Simulation summary

metathesis reaction IrF6 + AlCl3 → IrClF5 + AlCl2F in the gas phase by transition-state theory with Eckart tunneling on r²SCAN-D4//ωB97X-D3(BJ) (remark: not checked against measurements; the pair may be trapped as a complex; strong spin-orbit coupling is left out) → log10 of the rate constant in cm³ molecule⁻¹ s⁻¹ (100 °C, high-pressure limit) -23.7, log10 of the rate constant in cm³ molecule⁻¹ s⁻¹ (200 °C, high-pressure limit) -21.5, log10 of the rate constant in cm³ molecule⁻¹ s⁻¹ (300 °C, high-pressure limit) -20.1, log10 of the rate constant in cm³ molecule⁻¹ s⁻¹ (400 °C, high-pressure limit) -19.0
reaction of AlH(CH3)2 with SiH4 to form AlH(SiH3)(CH3) and CH4 in the gas phase by transition-state theory with Eckart tunneling on ωB97M-V//ωB97X-D3(BJ) (remark: not checked against measurements) → log10 of the rate constant in cm³ molecule⁻¹ s⁻¹ (100 °C, high-pressure limit) -31.8, log10 of the rate constant in cm³ molecule⁻¹ s⁻¹ (200 °C, high-pressure limit) -27.9, log10 of the rate constant in cm³ molecule⁻¹ s⁻¹ (300 °C, high-pressure limit) -25.2, log10 of the rate constant in cm³ molecule⁻¹ s⁻¹ (400 °C, high-pressure limit) -23.2
metathesis reaction ZrCl4 + Si2H6 → ZrHCl3 + SiH3SiH2Cl in the gas phase by transition-state theory with Eckart tunneling on PW6B95-D3(BJ)//ωB97X-D3(BJ) (remark: not checked against measurements) → log10 of the rate constant in cm³ molecule⁻¹ s⁻¹ (100 °C, high-pressure limit) -28.7, log10 of the rate constant in cm³ molecule⁻¹ s⁻¹ (200 °C, high-pressure limit) -25.7, log10 of the rate constant in cm³ molecule⁻¹ s⁻¹ (300 °C, high-pressure limit) -23.7, log10 of the rate constant in cm³ molecule⁻¹ s⁻¹ (400 °C, high-pressure limit) -22.2
the gas-phase addition MoO2Cl2 + SiH2Cl2 → MoO(SiH2ClO)Cl3 by transition-state theory with Eckart tunneling on ωB97M-V//ωB97X-D3(BJ) (remark: not checked against measurements; may be far slower at low pressure) → log10 of the rate constant in cm³ molecule⁻¹ s⁻¹ (100 °C, high-pressure limit) -26.5, log10 of the rate constant in cm³ molecule⁻¹ s⁻¹ (200 °C, high-pressure limit) -24.1, log10 of the rate constant in cm³ molecule⁻¹ s⁻¹ (300 °C, high-pressure limit) -22.5, log10 of the rate constant in cm³ molecule⁻¹ s⁻¹ (400 °C, high-pressure limit) -21.4
homogeneous gas reaction in which CuCl oxidatively adds CH4 to afford CuH(CH3)Cl by transition-state theory with Eckart tunneling on r²SCAN-D4//ωB97X-D3(BJ) (remark: the same calculation in ωB97M-V missed its lab check on rates; needs a change of spin, so may be far slower; may be far slower at low pressure; a path in another spin may be far faster) → log10 of the rate constant in cm³ molecule⁻¹ s⁻¹ (100 °C, triplet path, high-pressure limit) -48.1, log10 of the rate constant in cm³ molecule⁻¹ s⁻¹ (200 °C, triplet path, high-pressure limit) -40.1, log10 of the rate constant in cm³ molecule⁻¹ s⁻¹ (300 °C, triplet path, high-pressure limit) -34.9, log10 of the rate constant in cm³ molecule⁻¹ s⁻¹ (400 °C, triplet path, high-pressure limit) -31.1
metathesis reaction MoO2Cl2 + SiH2Cl2 → MoH(O)2Cl + SiHCl3 in the gas phase by transition-state theory with Eckart tunneling on PW6B95-D3(BJ)//ωB97X-D3(BJ) (remark: not checked against measurements) → log10 of the rate constant in cm³ molecule⁻¹ s⁻¹ (100 °C, high-pressure limit) -28.8, log10 of the rate constant in cm³ molecule⁻¹ s⁻¹ (200 °C, high-pressure limit) -25.9, log10 of the rate constant in cm³ molecule⁻¹ s⁻¹ (300 °C, high-pressure limit) -24.0, log10 of the rate constant in cm³ molecule⁻¹ s⁻¹ (400 °C, high-pressure limit) -22.6
gas-phase reaction of WOCl4 with SiH3N(CH3)2 to give WO(N(CH3)2)Cl3 and SiH3Cl by transition-state theory with Eckart tunneling on r²SCAN-D4//ωB97X-D3(BJ) (remark: not checked against measurements) → log10 of the rate constant in cm³ molecule⁻¹ s⁻¹ (100 °C, high-pressure limit) -20.1, log10 of the rate constant in cm³ molecule⁻¹ s⁻¹ (200 °C, high-pressure limit) -19.3, log10 of the rate constant in cm³ molecule⁻¹ s⁻¹ (300 °C, high-pressure limit) -18.8, log10 of the rate constant in cm³ molecule⁻¹ s⁻¹ (400 °C, high-pressure limit) -18.4
homogeneous gas reaction in which Co(CO)3 oxidatively adds Si2H6 to afford Co(SiH3)2(CO)3 by transition-state theory with Eckart tunneling on PW6B95-D3(BJ)//ωB97X-D3(BJ) (remark: the same calculation in ωB97M-V missed its lab check on rates; overstated, as the saddle lies below the reactants; may be far slower at low pressure) → log10 of the rate constant in cm³ molecule⁻¹ s⁻¹ (100 °C, high-pressure limit) -11.4, log10 of the rate constant in cm³ molecule⁻¹ s⁻¹ (200 °C, high-pressure limit) -12.0, log10 of the rate constant in cm³ molecule⁻¹ s⁻¹ (300 °C, high-pressure limit) -12.3, log10 of the rate constant in cm³ molecule⁻¹ s⁻¹ (400 °C, high-pressure limit) -12.5
gas-phase ligand exchange Ru(Me-amd)2(CO)2 + Si2H6 → RuH(Me-amd)(CO)2 + CH3NC(CH3)N(CH3)SiH2SiH3, Me-amd: N,N'-dimethylacetamidinate by transition-state theory with Eckart tunneling on PBE0-D3(BJ)//ωB97X-D3(BJ) (remark: not checked against measurements) → log10 of the rate constant in cm³ molecule⁻¹ s⁻¹ (100 °C, high-pressure limit) -27.2, log10 of the rate constant in cm³ molecule⁻¹ s⁻¹ (200 °C, high-pressure limit) -24.9, log10 of the rate constant in cm³ molecule⁻¹ s⁻¹ (300 °C, high-pressure limit) -23.4, log10 of the rate constant in cm³ molecule⁻¹ s⁻¹ (400 °C, high-pressure limit) -22.3
metathesis reaction MoO2I2 + SiH2Cl2 → MoO2ClI + SiH2ClI in the gas phase by transition-state theory with Eckart tunneling on CCSD(T)//ωB97X-D3(BJ) (remark: not checked against measurements; its basis overbinds saddles with such heavy atoms, so the barrier is probably too low) → log10 of the rate constant in cm³ molecule⁻¹ s⁻¹ (100 °C, high-pressure limit) -30.4, log10 of the rate constant in cm³ molecule⁻¹ s⁻¹ (200 °C, high-pressure limit) -27.1, log10 of the rate constant in cm³ molecule⁻¹ s⁻¹ (300 °C, high-pressure limit) -25.0, log10 of the rate constant in cm³ molecule⁻¹ s⁻¹ (400 °C, high-pressure limit) -23.5
the gas-phase silylation BCl3 + Si2H6 → BCl2SiH3 + SiH3Cl by transition-state theory with Eckart tunneling on PW6B95-D3(BJ)//ωB97X-D3(BJ) (remark: not checked against measurements) → log10 of the rate constant in cm³ molecule⁻¹ s⁻¹ (100 °C, high-pressure limit) -34.7, log10 of the rate constant in cm³ molecule⁻¹ s⁻¹ (200 °C, high-pressure limit) -30.4, log10 of the rate constant in cm³ molecule⁻¹ s⁻¹ (300 °C, high-pressure limit) -27.6, log10 of the rate constant in cm³ molecule⁻¹ s⁻¹ (400 °C, high-pressure limit) -25.6
gas-phase reaction RuO4 + SiH3OH → RuO3(OSiH3)(OH), second reactant: a molecular model of a lone silanol, in its smallest model; surface modeled: silica by transition-state theory with Eckart tunneling on CCSD(T)//ωB97X-D3(BJ) (remark: not checked against measurements; its basis overbinds saddles with such heavy atoms, so the barrier is probably too low) → log10 of the rate constant in cm³ molecule⁻¹ s⁻¹ (100 °C, high-pressure limit) -29.5, log10 of the rate constant in cm³ molecule⁻¹ s⁻¹ (200 °C, high-pressure limit) -26.2, log10 of the rate constant in cm³ molecule⁻¹ s⁻¹ (300 °C, high-pressure limit) -24.1, log10 of the rate constant in cm³ molecule⁻¹ s⁻¹ (400 °C, high-pressure limit) -22.5
the gas-phase reaction MoCl5 + cyclo[OSiH2OSiH2OSiH2] → Mo(OSiH2OSiH2OSiH2Cl)Cl4, second reactant: a molecular model of a siloxane ring of three Si; surface modeled: silica by transition-state theory with Eckart tunneling on r²SCAN-D4//ωB97X-D3(BJ) (remark: not checked against measurements) → log10 of the rate constant in cm³ molecule⁻¹ s⁻¹ (100 °C, high-pressure limit) -23.5, log10 of the rate constant in cm³ molecule⁻¹ s⁻¹ (200 °C, high-pressure limit) -21.8, log10 of the rate constant in cm³ molecule⁻¹ s⁻¹ (300 °C, high-pressure limit) -20.7, log10 of the rate constant in cm³ molecule⁻¹ s⁻¹ (400 °C, high-pressure limit) -19.8
gas-phase protolysis NiCp2 + CH3OH → Ni(CH3O)Cp + CpH by transition-state theory with Eckart tunneling on r²SCAN-D4//ωB97X-D3(BJ) (remark: the same calculation in ωB97M-V missed its lab check on rates) → log10 of the rate constant in cm³ molecule⁻¹ s⁻¹ (100 °C, high-pressure limit) -24.9, log10 of the rate constant in cm³ molecule⁻¹ s⁻¹ (200 °C, high-pressure limit) -22.5, log10 of the rate constant in cm³ molecule⁻¹ s⁻¹ (300 °C, high-pressure limit) -20.9, log10 of the rate constant in cm³ molecule⁻¹ s⁻¹ (400 °C, high-pressure limit) -19.8
metathesis reaction WCl6 + AlH(CH3)2 → WHCl5 + Al(CH3)2Cl in the gas phase by transition-state theory with Eckart tunneling on PBE0-D3(BJ)//ωB97X-D3(BJ) (remark: not checked against measurements) → log10 of the rate constant in cm³ molecule⁻¹ s⁻¹ (100 °C, high-pressure limit) -16.0, log10 of the rate constant in cm³ molecule⁻¹ s⁻¹ (200 °C, high-pressure limit) -15.5, log10 of the rate constant in cm³ molecule⁻¹ s⁻¹ (300 °C, high-pressure limit) -15.2, log10 of the rate constant in cm³ molecule⁻¹ s⁻¹ (400 °C, high-pressure limit) -14.9
the gas-phase reaction Hf(CH3O)(MeCp)2(CH3) + HOSiH2OSiH2OH → Hf(OSiH2OSiH2OH)(CH3O)(MeCp)(CH3) + MeCpH, second reactant: a molecular model of a pair of neighbouring silanols; surface modeled: silica; MeCpH: 1-methylcyclopentadiene by transition-state theory with Eckart tunneling on PBE0-D3(BJ)//ωB97X-D3(BJ) (remark: not checked against measurements; a proton relay through the neighboring OH wasn't searched, and can be far lower) → log10 of the rate constant in cm³ molecule⁻¹ s⁻¹ (100 °C, high-pressure limit) -20.1, log10 of the rate constant in cm³ molecule⁻¹ s⁻¹ (200 °C, high-pressure limit) -19.6, log10 of the rate constant in cm³ molecule⁻¹ s⁻¹ (300 °C, high-pressure limit) -19.2, log10 of the rate constant in cm³ molecule⁻¹ s⁻¹ (400 °C, high-pressure limit) -18.9
homogeneous gas reaction in which RhCl(PF3)2 oxidatively adds NH3 to afford RhH(NH2)Cl(PF3)2 by transition-state theory with Eckart tunneling on PBE0-D3(BJ)//ωB97X-D3(BJ) (remark: the same calculation in ωB97M-V missed its lab check on rates; may be far slower at low pressure; the pair may be trapped as a complex) → log10 of the rate constant in cm³ molecule⁻¹ s⁻¹ (100 °C, high-pressure limit) -20.7, log10 of the rate constant in cm³ molecule⁻¹ s⁻¹ (200 °C, high-pressure limit) -19.2, log10 of the rate constant in cm³ molecule⁻¹ s⁻¹ (300 °C, high-pressure limit) -18.2, log10 of the rate constant in cm³ molecule⁻¹ s⁻¹ (400 °C, high-pressure limit) -17.4
gas-phase reaction RuCp2 + Si(CH3)(OSiH3)3 → Ru(CH3)Cp + Si(OSiH3)3(cyclo[CHCHCHCHCH]), second reactant: a molecular model of a methyl; surface modeled: a low-k organosilicate by transition-state theory with Eckart tunneling on ωB97M-V//ωB97X-D3(BJ) (remark: not checked against measurements; another of the model's groups binds in the highest saddle, which may lie too low; part of the path wasn't followed, so the barrier may be higher) → log10 of the rate constant in cm³ molecule⁻¹ s⁻¹ (100 °C, high-pressure limit) -62.9, log10 of the rate constant in cm³ molecule⁻¹ s⁻¹ (200 °C, high-pressure limit) -53.0, log10 of the rate constant in cm³ molecule⁻¹ s⁻¹ (300 °C, high-pressure limit) -46.5, log10 of the rate constant in cm³ molecule⁻¹ s⁻¹ (400 °C, high-pressure limit) -41.9
metathesis reaction SiHCl3 + SiH2Cl2 → SiCl4 + SiH3Cl in the gas phase by transition-state theory with Eckart tunneling on r²SCAN-D4//ωB97X-D3(BJ) (remark: not checked against measurements) → log10 of the rate constant in cm³ molecule⁻¹ s⁻¹ (100 °C, high-pressure limit) -39.6, log10 of the rate constant in cm³ molecule⁻¹ s⁻¹ (200 °C, high-pressure limit) -34.3, log10 of the rate constant in cm³ molecule⁻¹ s⁻¹ (300 °C, high-pressure limit) -30.9, log10 of the rate constant in cm³ molecule⁻¹ s⁻¹ (400 °C, high-pressure limit) -28.4
the gas-phase reaction HfCpCl3 + HOSiH2OSiH2OH → Hf(OSiH2OSiH2OH)Cl3 + CpH, path: direct proton transfer from the second OH; second reactant: a molecular model of a pair of neighbouring silanols; surface modeled: silica by transition-state theory with Eckart tunneling on PBE0-D3(BJ)//ωB97X-D3(BJ) (remark: not checked against measurements) → log10 of the rate constant in cm³ molecule⁻¹ s⁻¹ (100 °C, high-pressure limit) -20.9, log10 of the rate constant in cm³ molecule⁻¹ s⁻¹ (200 °C, high-pressure limit) -20.3, log10 of the rate constant in cm³ molecule⁻¹ s⁻¹ (300 °C, high-pressure limit) -19.9, log10 of the rate constant in cm³ molecule⁻¹ s⁻¹ (400 °C, high-pressure limit) -19.5
the gas-phase insertion SiCl4 + SiCl2 → Si2Cl6 by transition-state theory with Eckart tunneling on CCSD(T)//ωB97X-D3(BJ) (remark: the same calculation in ωB97M-V missed its lab check on rates; may be far slower at low pressure) → log10 of the rate constant in cm³ molecule⁻¹ s⁻¹ (100 °C, high-pressure limit) -23.5, log10 of the rate constant in cm³ molecule⁻¹ s⁻¹ (200 °C, high-pressure limit) -21.6, log10 of the rate constant in cm³ molecule⁻¹ s⁻¹ (300 °C, high-pressure limit) -20.4, log10 of the rate constant in cm³ molecule⁻¹ s⁻¹ (400 °C, high-pressure limit) -19.5
the gas-phase protolysis Ir(MeCp)(chd) + CH3OH → Ir(CH3O)(chd) + MeCpH, MeCpH: 1-methylcyclopentadiene, chd: 1,3-cyclohexadiene by transition-state theory with Eckart tunneling on r²SCAN-D4//ωB97X-D3(BJ) (remark: the same calculation in ωB97M-V missed its lab check on rates) → log10 of the rate constant in cm³ molecule⁻¹ s⁻¹ (100 °C, high-pressure limit) -29.6, log10 of the rate constant in cm³ molecule⁻¹ s⁻¹ (200 °C, high-pressure limit) -26.4, log10 of the rate constant in cm³ molecule⁻¹ s⁻¹ (300 °C, high-pressure limit) -24.3, log10 of the rate constant in cm³ molecule⁻¹ s⁻¹ (400 °C, high-pressure limit) -22.8
gas-phase silylation Ru(C2H5)Cp(CO)2 + Si2H6 → Ru(SiH3)Cp(CO)2 + SiH3CH2CH3 by transition-state theory with Eckart tunneling on r²SCAN-D4//ωB97X-D3(BJ) (remark: not checked against measurements; part of the path wasn't followed, so the barrier may be higher) → log10 of the rate constant in cm³ molecule⁻¹ s⁻¹ (100 °C, high-pressure limit) -40.3, log10 of the rate constant in cm³ molecule⁻¹ s⁻¹ (200 °C, high-pressure limit) -35.1, log10 of the rate constant in cm³ molecule⁻¹ s⁻¹ (300 °C, high-pressure limit) -31.6, log10 of the rate constant in cm³ molecule⁻¹ s⁻¹ (400 °C, high-pressure limit) -29.2
the gas-phase reaction WF6 + cyclo[CH2SiH2CH2SiH2] → W(CH2SiH2CH2SiH2F)F5, second reactant: a molecular model of a carbosilane ring of two Si; surface modeled: a low-k organosilicate by transition-state theory with Eckart tunneling on ωB97M-V//ωB97X-D3(BJ) (remark: not checked against measurements) → log10 of the rate constant in cm³ molecule⁻¹ s⁻¹ (100 °C, high-pressure limit) -35.6, log10 of the rate constant in cm³ molecule⁻¹ s⁻¹ (200 °C, high-pressure limit) -31.2, log10 of the rate constant in cm³ molecule⁻¹ s⁻¹ (300 °C, high-pressure limit) -28.4, log10 of the rate constant in cm³ molecule⁻¹ s⁻¹ (400 °C, high-pressure limit) -26.4